Simulation summary

reduced-density amorphous InGaZnO₄ (ρ = 5.53 g cm⁻³), Zn atom (bonded to 4 O; 3.79 Å from the defect) at an O vacancy holding one H (charge -1; as H on metal; the missing O was bonded to 1 In, 1 Ga and 2 Zn; nearest metals Zn at 1.9 Å, Ga at 1.9 Å, In at 2.3 Å, Zn at 2.4 Å and Ga at 3.5 Å) | HSE06 on r2SCAN geometries (remark: such values missed their lab check; a learned potential made the glass; it may ionize in a larger cell; metals trap two of the electrons, and in HSE06 such forms are almost never as stable as charge +1) | ⁶⁷Zn quadrupole coupling C_Q (eQV_zz/h): 36.4 MHz
Pd₂Si [P6̄2m], Si monovacancy, 2-fold Wyckoff position with site symmetry -6.. | r2SCAN + dilute-defect thermodynamics with r2SCAN vibrations (remark: this method missed its lab check on diffusion in compounds; the vibrations may not be converged with the k-points; the crystal distorts easily, so it may depend on the cell; may be far off, as the crystal is nearly unstable) | log10 of the equilibrium defect concentration per lattice site at 400 °C in the stoichiometric crystal: -10.0 | lg c_d at thermal equilibrium, 400 °C, +0.2 at.% Pd off stoichiometry, c_d per lattice site: -4.3 | lg c_d at thermal equilibrium, 400 °C, +0.2 at.% Si off stoichiometry, c_d per lattice site: -16.7
cristobalite-like GeSe₂ [I4̄2d], substitutional Sb on the Se site | r2SCAN+rVV10 with HSE06 band edges (remark: this method missed its lab check on levels) | ZPL (h⁺ capture at q = -1): 1.59 eV | lattice relaxation energy for hole capture by the -1 charge state: 0.28 eV | ⟨ħω⟩ (h⁺ capture, initial q = -1): 22 meV | lower limit of the Huang-Rhys parameter for hole capture at q = -1: 12.8 | classical hole capture barrier from the configuration coordinate diagram (initial charge -1): 1.56 eV | free-to-bound emission linewidth at 300 K (hole capture in charge state -1): 0.29 eV
cubic SiC (3C, F-43m) with 3.12% of the silicon atoms replaced by tin (1.5×10²¹ cm⁻³), neutral dopants in a periodic supercell, undoped r2SCAN lattice parameters, without SOC | LAK on r2SCAN geometries (remark: the same calculation in HSE06 missed its lab check) | computed E_g(doped) − E_g(undoped), taken between host-like band edges: -0.025 eV
rhenium at the coincidence-lattice interface of molybdenum (110) with the (0001) face of β-phase Si₃N₄, 1 solute per 1.05 nm², 15:2 surface unit cell match, twist angle 19.5°, Si₃N₄ strain 3.6% and 1.5% | DFT-r2SCAN (remark: this method missed its lab check; an idealized interface, with no sites tried inside the Si3N4; the fracture surfaces are metastable; may not be fully relaxed) | ΔW_sep per solute atom (Rice-Wang), solute on the Mo fracture surface, negative for embrittlement: 0.43 eV | work of separation with solute minus that without, per area (solute on the Mo side of the fracture): 0.07 J m⁻²
gaseous RuOCl, name: chlorooxoruthenium | CCSD(T)//ωB97X-D3(BJ) (remark: not checked against measurements) | vertical detachment energy of the anion: 3.11 eV
monoclinic O₂Zr [P2₁/c], H-N pair (Hᵢ–N_{O}), charge +1, spin 1/2, on the O site with 3 Zr at a mean 2.09 Å, about C1 symmetry, nucleus: O with 3 Zr at 2.07 to 2.15 Å, 2.67 Å from the atom with the most spin | DFT-HSE06 (remark: this charge is never the stable one) | p-orbital spin population in the atom's PAW sphere: 0.015 electrons
monolayer MoS2 on a polar monolayer of CuBiP2S6, 2×2 on 1×1 cells, the polar layer strained to fit, the polar layer's dipole towards MoS2, which lies on its side with the Cu | rev-vdW-DF2 (remark: not checked against measurements) | energy of the valence band top measured from the vacuum level above: -6.072 eV | CB edge position vs. top vacuum level: -4.410 eV
Ti at the Σ7 (321)[-111] symmetric tilt grain boundary in bcc Mo, substituting for Mo 3.3 Å from the boundary plane, one solute atom per 0.93 nm² | DFT-r2SCAN (remark: this method missed its lab check) | ΔE_seg (bulk Mo substitutional reference, negative = exothermic segregation): 0.13 eV
α-Al2O3 [R-3c], In on Al's site, charge +1, spin 1/2, about C1 symmetry, nucleus: Al with 6 O at 1.82 to 1.96 Å, 1.95 Å from the atom with the most spin | DFT-HSE06 (remark: the isotropic part lacks core polarization) | isotropic ²⁷Al HFCC: -10.7 MHz | axial part b of the aluminum-27 hyperfine interaction (A∥ = A_iso + 2b): 0.71 MHz
silanol-terminated SiO₂ (α-cristobalite, (101) face) with 4.9 single ≡Si–OH sites per nm², Hf atom (in Cl3H2HfO3Zr; bonded to 2 O and 3 Cl) of the adsorbed product of the step Zr-O-H* + HfCl4 → Zr-O-HfCl3* + HCl (earlier: ZrCl4 binds at O-H and loses Cl as HCl, then H2O replaces the grafted group's Cl with OH, releasing HCl (three times)), coverage = 0.61/nm2 | PBEsol ΔSCF on r2SCAN+rVV10 geometries (remark: not checked against measurements; the product may have lower forms; less sure for a transition metal in a compound) | ΔBE(Hf 4f7/2) vs. gas-phase HfCl₄ (reference Hf bonded to 4 Cl): -1.27 eV
fluorinated monoclinic HfO₂(001) with 7.6 × 10¹⁴ bridging F atoms/cm², surface O atom (bonded to H and 2 Hf; 0.1 Å below the adsorbate-free surface's top heavy atom) beside reacted HF (split into F (on Hf) and H (on O)), coverage = 0.95/nm2 | r2SCAN+rVV10 (remark: one of several forms of this termination; the surface is metastable, as it has a lower form; other products may be lower) | bond length d(O-H): 0.97 Å | minimum bond distance r_min(O–Hf): 2.08 Å | longest O–Hf bond: 2.12 Å
gas-phase dissociative ionization e⁻ + HfF(NMe2)2 → HfF(NMe2) + NMe2⁺ + 2 e⁻ | B2GP-PLYP-D3(BJ)//ωB97X-D3(BJ) (remark: not checked against measurements; a ground state's spin is unsure; the ion is taken intact, though it has a lower isomer) | thermochemical threshold E_th(0 K): 12.68 eV
a shorted capacitor of polar (Pca21) Hf0.5Zr0.5O2 (111) between Ru(0001) electrodes, 6 cation planes thick, ordered alloy, hcp Ru strained to fit the film, abrupt single-domain model, polarization counted from cubic fluorite, polarized from bottom to top, with one added H atom in the top electrode, one per 45 Å², neutral cell | RPBE on r2SCAN+rVV10 geometries (remark: not checked against measurements) | formation energy of the added H (relative to H2 at 0 K, uncorrected): 0.39 eV
CH₂ adsorbed on a β-Si₃N₄(0001) surface terminated with 6.0 NH₂ nm⁻² and 6.0 NH nm⁻², associative (non-dissociative) adsorption at 0.67 nm⁻² | r2SCAN+rVV10 (remark: at best metastable, as a reacted form is lower in r2SCAN+rVV10) | surface deformation energy: 0.49 eV | adsorbate distortion energy: 0.34 eV | ΔE_int of the deformed adsorbate and slab: -2.42 eV | dispersion component of the adsorption energy from the nonlocal correlation functional: -0.11 eV | ΔE_ZPE on adsorption: 0.22 eV | highest harmonic vibrational frequency of the adsorbate: 3022 cm-1
In-Ga-Zn oxide (amorphous, 10:1:1 metal atomic ratio), pristine structure | r2SCAN with semicore states (remark: such values missed their lab check; a learned potential made the glass) | mean size of the quadrupole coupling C_Q of ⁶⁷Zn (highest of 4 quenched samples): 26.8 MHz | scatter (1σ) of the mean size of the quadrupole coupling C_Q of ⁶⁷Zn (over 4 quenched samples): 4.8 MHz | mean size of the quadrupole coupling C_Q of ⁷¹Ga (mean over 4 quenched samples): 14.9 MHz | mean size of the quadrupole coupling C_Q of ⁷¹Ga (lowest of 4 quenched samples): 12.9 MHz | mean size of the quadrupole coupling C_Q of ⁷¹Ga (highest of 4 quenched samples): 18.3 MHz | scatter (1σ) of the mean size of the quadrupole coupling C_Q of ⁷¹Ga (over 4 quenched samples): 2.3 MHz
orthorhombic HfO₂(100)/amorphous Al₂O₃ stack, O atom (bonded to 3 Al at 1.79 to 1.96 Å; 4.6 Å into the amorphous Al2O3 from the interface) in a stack | HSE06 ΔSCF (remark: atoms' shifts narrowly missed their lab check; one small model of the interface; the band offset between the layers probably has the wrong sign) | O 1s XPS chemical shift referenced to the mean line in the interior of the orthorhombic HfO₂: 0.59 eV
Ru(C₂H₅)(CO) adsorbate on Ru(101̄1) | rev-vdW-DF2 | net QTAIM charge on the adsorbate: -0.40 e | work-function difference between the surface with and without the adsorbate, one adsorbate per 0.93 nm²: -0.76 eV | highest harmonic wavenumber of the adsorbate: 3078 cm-1
O vacancy near the amorphous HfO₂/amorphous InGaZn₄O₇ interface, 0.6 Å into the amorphous InGaZn4O7 from interface 1, total charge 0, reaction: the O vacancy + H2 → 2 H on its cations | r2SCAN+rVV10 (remark: one path at one site in one model; the H2 is bound to the site; the products have a lower arrangement; not checked against measurements) | back-reaction barrier, E_b,rev: 1.35 eV
ordered Hf₀.₅Zr₀.₅O₂ [Pc], interstitial Mn atom, chemically ordered alloy, most stable configuration on the diffusion path | DFT-r2SCAN (remark: a rival form or path lies close; not checked against measurements) | relaxation volume in charge state +3 with the Fermi level at the valence band maximum: 15.9 Å3 | ΔV_rel (q = +3, E_F = E_C): 22.2 Å3
GaN(0001) with 75% of the surface Ga atoms terminated by OH and 25% by H₂O, after adsorption of 3.8 HCl/nm², 1.05 nm² surface cell | HSE06//r2SCAN+rVV10 (remark: a rebuilt layer, which a real surface needn't reach; the polar slab has an unscreened field; the starting surface has a lower form) | change in vacuum level on surface modification, aligned to the potential in the slab interior: 1.60 eV
gas-phase dissociative electron attachment e⁻ + NiF(acac) → Ni(acac)⁻ + F, acac: acetylacetonato | ωB97M-V//ωB97X-D3(BJ) (remark: not checked against measurements) | thermochemical threshold E_th(0 K): 4.41 eV
iPr-dad adsorbed on Ni-terminated δ-Ni2Si(100) (axes b < a < c), iPr-dad: 1,4-diisopropyl-1,4-diazabutadiene | rev-vdW-DF2 (remark: this method missed its lab check) | adsorbate binding energy (negative = attractive): -2.68 eV | formation energy relative to CH₄(g), NH₃(g) and H₂(g): 5.61 eV
wurtzite AlN [P6₃mc], substitutional Sb on the Al site, Δμ_i = 0 for all elements, relative to the elemental phases | r2SCAN with HSE06 band edges (remark: an unsure finite-size correction; not checked against measurements) | formation energy with the Fermi level at midgap: 6.54 eV | stable charge state q at midgap E_F: 2 e
gas-phase dissociative electron attachment e⁻ + GeMe3(NHMe) → GeMe3 + NHMe⁻ | r2SCAN-D4//ωB97X-D3(BJ) (remark: not checked against measurements) | thermochemical threshold E_th(0 K): 2.96 eV
oxygen interstitial in a-Ga₂O₃, charge -1, with O bonded to Ga at 1.89 Å, Ga at 1.92 Å | DFT-r2SCAN (remark: a learned potential made the glass) | net Bader charge of that oxygen atom: -0.93 e
gas-phase ion-pair formation e⁻ + AlMe2Ph → AlMe2⁺ + Ph⁻ + e⁻ | PBE0-D3(BJ)//ωB97X-D3(BJ) (remark: not checked against measurements) | thermochemical threshold E_th(0 K): 9.13 eV
an adatom of Ni on free-standing monolayer PdSe2 (pentagonal) | r2SCAN+rVV10 with spin–orbit coupling (remark: such values missed their lab check) | trap level E_t − E_v (+1/0): -0.45 eV | trap depth E_c − E_t (+1/0): 2.05 eV | ε(+1/0) − E_vac: -6.06 eV | trap level E_t − E_v (0/−1): 1.23 eV | trap depth E_c − E_t (0/−1): 0.37 eV | ε(0/-1) − E_vac: -4.37 eV
GeO₂ glass, reaction Ge-O + H2O → Ge-OH + H-O of one molecule with one Ge-O bond, attack on the Ge of one GeO4 unit, at a 1.77 Å bond selected for a low-lying TS and product, leaving O shared by 2 Ge at an angle of 114° | r2SCAN+rVV10 (remark: not checked against measurements; a learned potential made the glass) | ΔE(free molecule + empty glass → pre-reaction complex): -0.67 eV
C₂H₄(ads) → 2 CH₂(ads) on RhAl(110) with Al/Rh termination | harmonic transition-state theory on rev-vdW-DF2 (remark: this method missed its lab check on barriers) | decadic logarithm of the forward rate coefficient in s⁻¹ at 200 °C: -6.7 | decadic logarithm of the forward rate coefficient in s⁻¹ at 300 °C: -3.3 | decadic logarithm of the forward rate coefficient in s⁻¹ at 400 °C: -1.0 | log₁₀(k_−1/s⁻¹), reverse step, per site with θ = 1 for each reacting adsorbate, T = 300 °C: 7.4 | log₁₀ of the surface reaction probability per collision from the gas phase at 300 °C: -10.3
the gas-phase dissociative electron attachment e⁻ + Zr(NEtMe) → Zr⁻ + NEtMe | B2GP-PLYP-D3(BJ)//ωB97X-D3(BJ) (remark: not checked against measurements; a ground state's spin is unsure; an atom's spin-orbit lowering may be too small) | thermochemical threshold E_th(0 K): 3.31 eV
added Mo atom in a-Ta₂O₅, q = 0, ensemble mean over amorphous models, lowest-energy site in each | DFT-r2SCAN (remark: not checked against measurements; a learned potential made the glass) | insertion energy relative to bulk Mo: 2.60 eV | insertion energy relative to an isolated Mo atom: -3.01 eV